We ran ωB97M-V/SMD//B3LYP-D4 on the oxidation of the Ge–H bond in the germanium cluster model GeH(GeH<sub>3</sub>)<sub>2</sub>-H by ClO⁻ in water (microsolvated by 3 additional waters, 1 mol/L etchant, concerted oxidation) (remark: this method missed its lab check; the change with temperature is unreliable; B3LYP-D4 and ωB97M-V disagree, so the saddle may be misplaced; ωB97M-V's barriers for Ge and SiGe are far above those from measured etch rates) and found that its Gibbs free energy barrier at 80 °C (largest rise from the reactants or any preceding minimum) is 139.4 kJ mol⁻¹ and its log10 k (Eyring, per bond, k in s⁻¹, 80 °C, 1 M etchant) is -7.8.